Simulation summary

| Crystal | Space group | System | Theory | Remark | Result |
|---|---|---|---|---|---|
| ilmenite-type MgGeO₃ | R-3, no. 148 | - | DFT (PBE) | doubtful | hole conductivity effective mass (directional harmonic mean) 2.116 m_0 |
| magnesium tin oxide MgSn₂O₅ | Cmcm, no. 63 | [010] axis strained uniaxially by +1% | DFT (PBE) | doubtful | hole conductivity effective mass (directional harmonic mean) 1.681 m_0 |
| CdLaYO4 | I4mm | - | DFT (PBE) | - | hole conductivity effective mass (directional harmonic mean) 1.183 m_0 |
| indium scandium aluminum nitride In₂ScAlN₄ | Pm, no. 6 | - | DFT (PBEsol) | doubtful | hole conductivity effective mass (directional harmonic mean) 0.385 m_0 |
| cadmium tin oxide CdSnO₃ | Cm, no. 8 | +1% isotropic strain within the (100) plane | DFT (PBE) | doubtful | hole conductivity effective mass (directional harmonic mean) 0.315 m_0 |
| cesium yttrium bromide Cs₃YBr₆ | Fm-3m, no. 225 | - | r2SCAN meta-GGA | doubtful | hole conductivity effective mass (directional harmonic mean) 2.673 m_0 |
| scandium aluminum nitride ScAl₃N₄ | Cm, no. 8 | - | vdW-DF2 | - | hole conductivity effective mass (directional harmonic mean) 2.857 m_0 |
| SrPbAsBr | Pmm2 | - | PBE+D3(BJ) | - | hole conductivity effective mass (directional harmonic mean) 0.840 m_0 |
| LaYLu2O6 | Pm | +2% uniaxial strain along [100], other dimensions held | DFT (PBE) | - | hole conductivity effective mass (directional harmonic mean) 1.115 m_0; strain-induced change in total energy 2.508 meV per atom; uniaxial stress σ (positive in tension) 3.112 GPa |
| lead hafnium titanium oxide Pb₂HfTiO₆ | P4mm, no. 99 | +0.75% isotropic strain within the (100) plane | PBEsol+U | - | hole conductivity effective mass (directional harmonic mean) 0.538 m_0; strain-induced change in total energy 1.045 meV per atom; average in-plane normal stress (+ tensile, − compressive) 1.647 GPa |
| CdF2 | - | sheet, +1.6% uniaxial strain along a shortest lattice vector | RPBE | doubtful | hole conductivity effective mass (directional harmonic mean) 3.972 m_0 |
| Pb2SbTaO6 | Amm2 | - | DFT (PBE) | - | hole conductivity effective mass (directional harmonic mean) 0.416 m_0 |